Crystal; Space group; Case; Method; Remark; Result
barium titanium molybdenum oxide Ba₂TiMoO₆; I4/mmm; neutral interstitial boron, 30-atom supercell; DFT-PBEsol; -; electronic density of states near the Fermi level (within about 0.4 eV) 0.405 states/eV per atom
Mg-Y-Rh compound MgYRh; Pnma; (010) face, film 8.1 angstroms in thickness; DFT-r2SCAN; -; "average nearest-neighbour interatomic distance 2.678 angstrom; film thickness (nucleus to nucleus) 6.401 angstrom; shortest interatomic distance 2.594 angstrom"
Y-Ni-Cu-Zn compound YNiCuZn; R3m; (112̄0) face, film 4.1 angstroms in thickness; DFT (LDA); doubtful: it includes the strain energy of another functional's geometry; surface energy 1.60 J/m2
In2BiSe4; Imma; -; SevenNet-0 (machine-learned potential); -; bulk elastic modulus 42 GPa
scandium indium gallium nitride Sc₂InGa₂N₅; C2/m; -; PET-OMat-S (machine-learned potential); -; formation energy from the elements -0.69 eV atom⁻¹
La₄Ru₄SnGeSi₂; I4mm; -; DFT-r2SCAN; -; "S-wave velocity of the polycrystalline material 2.229 km s⁻¹; Debye temperature from elastic constants 261.2 K"
TiNb3C2P2; P3m1; (11-20) surface, 4.9 Å film; HSE12s; doubtful: it includes the strain energy of another functional's geometry; surface energy 2.67 J/m2
Mn-Pt-Cu-Al compound MnPtCuAl; -; film with its surfaces parallel to the (110) planes, approx. thickness 11 Å, Cd instead of the outermost Al; DFT-HSE06; -; calculated band gap Eg 0.00 eV
ScGeBiTe₄; -; nanosheet; DFT-r2SCAN; -; "cell length a 4.268 angstrom; distance between the outermost atomic planes 10.67 angstrom"
TaCoNi2; -; (100) film, about 7 Å thick, with Ru for the outermost Co; DFT-HSE06; -; calculated band gap Eg 0.00 eV
chalcopyrite MgSiN2; I-42d; -; G0W0+BSE; -; refractive index at 589 nm including excitonic effects 2.151
wilkmanite (Ni₃Se₄); -; (001) face, film 5.3 angstroms in thickness; DFT-PBEsol; -; electronic density of states near the Fermi level (within about 0.2 eV) 0.822 states/eV per atom